{"compound": "gas-phase reaction La(NHtBu)3 → La(NHtBu)2 + NHtBu", "method": "a collision-limit estimate on r2SCAN-D4//PBE0-D3(BJ)", "remark": "not checked against measurements", "log10(k∞,max/s⁻¹) at 200 °C": -17.6, "log10(k∞,max/s⁻¹) at 300 °C": -10.8, "log10(k∞,max/s⁻¹) at 400 °C": -6.1}
{"compound": "gas-phase reaction GaH3(OH2) → GaH3 + H2O", "method": "CCSD(T)//PBE0-D3(BJ)", "bond-breaking enthalpy at 298 K [kJ/mol]": 47.2}
{"compound": "α-quartz SiO2", "system": "C substituting for Si neighboring As substituting for Si (C_Si–As_Si), charge 0, spin 1/2, about C1 symmetry, nucleus: O with 1 Si at 1.62 Å and 1 As at 1.81 Å, 1.81 Å from the atom with the most spin", "method": "r2SCAN on HSE06 geometries", "remark": "this charge is never the stable one; in a test radical the isotropic part was over 25% off the all-electron value", "¹⁷O isotropic hyperfine coupling constant [MHz]": -126, "oxygen-17 anisotropic hyperfine constant b, defined by A∥ = a + 2b [MHz]": -35.8}
{"compound": "bixbyite In2O3", "space_group": "Ia-3", "system": "F on O's site next to Mg on In's site, in its lowest form at each charge", "method": "HSEsol", "remark": "the supercell may bias an open shell's anisotropy; not checked against measurements", "(dE_f/dε_∥)_min over orientations, (001) biaxial strain, tension positive, q = +1, E_F = E_VBM [meV/%]": -1, "(dE_f/dε_∥)_max over orientations, (001) biaxial strain, tension positive, q = +1, E_F = E_VBM [meV/%]": 54, "rate of change of the formation energy with uniaxial-stress tensile strain along [110], q = +1, Fermi energy at the valence band edge, lowest value over orientations [meV/%]": -3, "maximum strain derivative of the defect formation energy over orientations, uniaxial tension along [110], charge state +1, Fermi level at the VBM [meV/%]": 25}